Calculated properties

Crystal & System & Functional & Remark & Result \\
\hline
free-standing (010) slab of monoclinic (P21/c) Hf$_{0.5}$Zr$_{0.5}$O$_2$ with 8 cation layers & bare, with alternating planes of hafnium and zirconium & r²SCAN+rVV10 & this method missed its lab check & cation layer 7–8 spacing change vs. bulk (layer 1 on the higher-E$_{vac}$ side) -7.9 % \\
isolated slab with 8 metal-atom layers built from bulk ferroelectric Pca21 ZrO$_2$ in the (011) orientation & P ∥ c, F⁻(ads) on the P+ face and substitutional F_O on the P− face, 2 of each per 38 Å² cell & r²SCAN+rVV10 & not checked against measurements; it may have no barrier to the lower form; only metastable & percent change in the distance between cation planes 7 and 8 with respect to the bulk (counting from the positively polarized surface) -3.4 % \\
isolated slab with 8 metal-atom layers built from bulk ferroelectric Pca21 HfO$_2$ in the (101) orientation & polar axis ∥ c, 1×2 cell (73 Å²), OH⁻ adsorption on the (+) face and H⁺ adsorption on the (−) face, 1 each per cell & r²SCAN+rVV10 & not checked against measurements & percent change in the distance between cation planes 7 and 8 with respect to the bulk (counting from the positively polarized surface) -11.3 % \\